Simulation summary

PdNi<sub>5</sub> (No. 164), Pt-on-Ni substitution (PtNi) (site 3 of 3), 20% Pt doping / HSE / N(E) within ~0.4 eV of E<sub>F</sub>: 0.335 states/eV per atom / spin polarization P close to the Fermi level: -25.18 % / net spin magnetisation per cell: 4.349 Bohr magnetons / largest local spin magnetic moment μ<sub>spin</sub>: 1.232 Bohr magnetons
Sr<sub>3</sub>Ca<sub>4</sub> (No. 139), neutral Ca monovacancy (VCa) (next to 8 Ca and 6 Sr), 35-atom host supercell / r²SCAN+rVV10 / N(E) within ~0.4 eV of E<sub>F</sub>: 1.311 states/eV per atom
YbAg<sub>2</sub>Si<sub>2</sub> (No. 139), Pb-on-Ag substitution (PbAg), sublattice concentration 1/10 / HSE (remark: doubtful) / N(E) within ~0.4 eV of E<sub>F</sub>: 0.225 states/eV per atom
LaY<sub>4</sub>In<sub>5</sub> (No. 123), Hf-on-Y substitution (HfY) (site 1 of 2), sublattice concentration 1/16 / GGA-PBEsol / N(E) within ~0.4 eV of E<sub>F</sub>: 0.630 states/eV per atom
corundum-type V2O3 (R-3c), Cl substituting for O, 1 in 24 / r²SCAN (remark: doubtful: the cells may be in different spin or electronic states, so their differences needn't come from the stated change) / N(E) within ~0.4 eV of E<sub>F</sub>: 0.488 states/eV per atom / spin polarization P close to the Fermi level: 59.87 % / net spin magnetisation per cell: 23.04 Bohr magnetons
Mo<sub>3</sub>VTe<sub>8</sub> (No. 25), neutral native vanadium interstitial, 24-atom host supercell / r²SCAN+rVV10 / N(E) within ~0.4 eV of E<sub>F</sub>: 0.215 states/eV per atom / spin polarization P close to the Fermi level: -20.52 % / net spin magnetisation per cell: 0.996 Bohr magnetons / largest local spin magnetic moment μ<sub>spin</sub>: 0.785 Bohr magnetons
HfTi<sub>5</sub>V<sub>2</sub>N<sub>4</sub> (No. 6) / rev-vdW-DF2 / N(E) within ~0.4 eV of E<sub>F</sub>: 0.580 states/eV per atom
Zr<sub>2</sub>Pt<sub>2</sub>Se<sub>7</sub>Te (No. 156), Ta-on-Zr substitution (TaZr) (site 1 of 2), sublattice concentration 1/6 / rev-vdW-DF2 / N(E) within ~0.4 eV of E<sub>F</sub>: 0.331 states/eV per atom
Fe4Co2Pt5Ni5 (Amm2), Ag substituting for Pt (next to 2 Co, 4 Fe, 2 Ni and 4 Pt), 1 in 10 / r²SCAN / N(E) within ~0.4 eV of E<sub>F</sub>: 0.562 states/eV per atom / spin polarization P close to the Fermi level: -45.02 % / net spin magnetisation per cell: 43.49 Bohr magnetons / largest local spin magnetic moment μ<sub>spin</sub>: 3.336 Bohr magnetons
BaLaO (P4/nmm) / vdW-DF-cx / N(E) within ~0.4 eV of E<sub>F</sub>: 1.079 states/eV per atom
Sr<sub>3</sub>Ag<sub>2</sub>Ga<sub>7</sub> (No. 12), neutral antisite Ag on the Ga sublattice (AgGa) (site 1 of 3), 36-atom host supercell / HSE / N(E) within ~0.4 eV of E<sub>F</sub>: 0.344 states/eV per atom
Sc3SiC (Pm-3m), neutral C-on-Si antisite, 35-atom cell / HSE / N(E) within ~0.4 eV of E<sub>F</sub>: 0.424 states/eV per atom